(100)-oriented ordered Cd<sub>0.6</sub>Zn<sub>0.4</sub>S surface (space group C2), 13.4 Å thin film / DFT-r2SCAN / conduction band minimum below the vacuum level 4.8 eV
La2SeSTe4, sheet / DFT-r2SCAN (remark: doubtful) / E<sub>vac</sub> − E<sub>F</sub> 5.0 eV
(010)-oriented Au1 La1 Pd1 Sn2 surface (space group P2<sub>1</sub>/m), 6.9 Å thin film / DFT-HSE06 / E<sub>vac</sub> − E<sub>F</sub> 4.1 eV
Ni1 O4 V1 (space group C2/c) / PBEsol+DMFT / max. long-lived d moment (PM state) 0.896 μB / max. instantaneous d moment 1.454 μB
Sc3Sb2S (space group P-3m1), neutral Sb-on-Sc antisite (next to 6 Sb), 24-atom cell, from the pure elements / PET-OMat-S (machine-learned potential) / defect formation energy 3.1 eV
Al2 Rb2 S1 Se3 (space group P1) / DFT-PBEsol / ε<sub>∞</sub> (isotropic average) 3.973 / threshold energy for strong absorption (10 per micrometer) 3.835 eV / reflectance at 589 nm 15.34 % / refractive index n (λ = 589 nm) 2.288 / optical extinction coefficient at a wavelength of 589 nm 0.000 / refractive index n (λ = 193 nm) 2.151
(100)-oriented Pd2 V1 surface (space group Immm), 9.4 Å thin film / DFT-PBEsol / average distance from each atom to its closest neighbor 2.566 Å / film thickness measured between the outermost atomic centers 8.036 Å / minimum nearest-neighbour distance 2.335 Å
Sn7C (space group P-43m) / r2SCAN-L / ΔE<sub>f</sub> 0.4 eV per atom
ordered In<sub>0.875</sub>Ga<sub>0.125</sub>As (space group Cmm2) / DFT-PBEsol (remark: doubtful: it relaxed to a cell whose proportions differ from the given one's by over 8%) / computed energy gap between occupied and unoccupied states 0.000 eV
ordered Cd<sub>0.5</sub>Zn<sub>0.5</sub>Te (space group P3m1), neutral Zn on the Cd site, cell size N<sub>atoms</sub> = 36 / DFT-PBEsol / computed maximum bandgap in the neighbourhood of the Fermi energy 0.739 eV / computed energy gap between occupied and unoccupied states 0.739 eV
In2 Pd1 (space group I4/mcm), neutral In vacancy, 24-atom cell, In-rich growth conditions / DFT-r2SCAN / defect formation energy 1.1 eV
Br4 Cl4 Hf1 Zr1 (space group P2) / BEEF-vdW / atomic volume 34 Å3/atom
Ca2RhN2 (space group I4/mmm), (001) surface, 6.1 Å film / HSEsol (remark: doubtful: it includes the strain energy of another functional's geometry) / surface energy σ 0.9 J/m²
(100)-oriented Ba1 In1 P1 surface (space group P4/nmm), 11.3 Å thin film / DFT-HSE06 / E<sub>vac</sub> − E<sub>F</sub> 3.3 eV
Mg2Pt (space group I4/mcm), (101) surface, 10.5 Å film / DFT-PBEsol (remark: doubtful) / D(E) averaged from about 0.2 eV below to about 0.2 eV above E<sub>F</sub> 0.415 states/eV per atom
B2 Co5 Ti3 (space group P4/mbm), neutral interstitial C atom, cell size N<sub>atoms</sub> = 40 / DFT-r2SCAN / D(E) averaged from about 0.4 eV below to about 0.4 eV above E<sub>F</sub> 0.528 states/eV per atom
(100)-oriented Mn1 Pd10 surface (space group C2/m), 13.4 Å thin film / SevenNet-l3i5 (machine-learned potential) / surface energy σ 1.5 J/m²
Cs3 P1 Se7 Sn1 (space group P-1), neutral Cs vacancy (9-fold site), 24-atom cell, μ<sub>i</sub> = μ<sub>i</sub>(pure element) / DFT-PBEsol / defect formation energy 3.6 eV
(10-10)-oriented Ca3 Ga3 Ge2 Pd1 surface (space group P-62m), 17.9 Å thin film / DFT-PBEsol / E<sub>vac</sub> − E<sub>F</sub> 3.1 eV
Pb1 Sn4 Te5 (space group I4/m) / DFT-HSE06 / computed band gap 0.4 eV
Al1 Cr4 V1 (space group F-43m) / r2SCAN+rVV10 / D(E) averaged from about 0.4 eV below to about 0.4 eV above E<sub>F</sub> 0.532 states/eV per atom
Ge2 La3 Pt4 (space group C2/m) / BLYP / D(E) averaged from about 0.4 eV below to about 0.4 eV above E<sub>F</sub> 0.674 states/eV per atom
Ta2NbMoTe8 (space group Imm2), P substituting for Te (site 4 of 4), 3.12% P / r2SCAN+rVV10 / a 3.654 Å / b 27.35 Å / lattice parameter c 6.339 Å / average distance from the dopant site to its 3 nearest neighbors 2.417 Å / relative change in volume per atom -0.486 %
EuHg (space group Pm-3m), (110) surface, 10.7 Å film / DFT-HSE06 (remark: doubtful: it includes the strain energy of another functional's geometry) / surface energy σ 0.5 J/m²